Calculated properties

Q: What does TASK give for LiBSe2 [#156] (+3% biaxial strain in the (0001) plane, other dimensions held)?
A: The calculated smallest direct gap is 0.644 eV.

Task: estimate the WC result for ordered Cd0.25Zn0.75Te [#8] (-2.25% biaxial strain in the (001) plane, other dimensions held).
Answer: calculated smallest direct gap 1.158 eV

Q: What does PBE0 give for HfWO5 [#6]?
A: The calculated smallest direct gap is 3.680 eV.

Task: estimate the optB88-vdW result for a sheet of GeSb2S4 (-1% biaxial strain in its plane).
Answer: calculated smallest direct gap 0.535 eV